Simulation summary

Within MACE-MPA-0 (machine-learned potential), Ir2CaO6 in P-31m is found to have a bulk elastic modulus of 90 GPa.
Cu2NiGeS4 in Fmm2 was studied in DFT (r2SCAN), where its D(E) averaged from about 0.4 eV below to about 0.4 eV above EF equals 0.467 states/eV per atom and its spin polarization near the Fermi level equals -35.14 %.
The Ti_Pd⁰ defect in Ni4PdTi in F-43m (24-atom host supercell) was studied in hybrid DFT (HSE06), where its D(E) averaged from about 0.4 eV below to about 0.4 eV above EF equals 0.521 states/eV per atom.
The Te_Se defect in ordered CdS0.5Se0.5 in P-4m2 (1 of 8 replaced) was studied in DFT (r2SCAN), where its cell length a equals 4.273 Å, its c lattice constant equals 12.01 Å, its mean distance between the dopant and its 4 nearest neighbours equals 2.785 Å and its relative variation of the volume per atom equals 1.299 %.